Simulation summary

- CoCuRbTe2 (I-4m2, No. 119): LDA DOS within ~0.2 eV of E_F 1.076 states/eV per atom, spin polarisation in the vicinity of the Fermi level -59.50 %, largest local spin magnetic moment μ_spin 1.783 μ_B
- InZnCo2Ir2Hf2 (P-4m2, No. 115): r2SCAN DOS within ~0.2 eV of E_F 0.318 states/eV per atom, spin polarisation in the vicinity of the Fermi level 40.68 %, largest local spin magnetic moment μ_spin 1.199 μ_B
- OsPt6Ni (P4/mmm): LDA DOS within ~0.2 eV of E_F 1.310 states/eV per atom, spin polarisation in the vicinity of the Fermi level -6.57 %, largest local spin magnetic moment μ_spin 0.271 μ_B
- Ag3RuMg4 (P4/mmm, No. 123): BEEF-vdW DOS within ~0.2 eV of E_F 0.589 states/eV per atom
- GaMnAu4 (Cmmm, No. 65): PBEsol DOS within ~0.2 eV of E_F 0.281 states/eV per atom, spin polarisation in the vicinity of the Fermi level 3.70 %, G_Hill 24.74 GPa, isotropic Young's modulus in the Voigt–Reuss–Hill (VRH) scheme 70.31 GPa, largest local spin magnetic moment μ_spin 3.828 μ_B, ν_VRH 0.421
- AuCuGaAl (F-43m): HSE06 DOS within ~0.2 eV of E_F 0.368 states/eV per atom, average Fermi velocity 9.944 10⁵ m/s
- ZrTa4C4 (I4/m, No. 87): r2SCAN DOS within ~0.2 eV of E_F 0.412 states/eV per atom
- WSi4C5 (P3m1, No. 156): rSCAN DOS within ~0.2 eV of E_F 0.158 states/eV per atom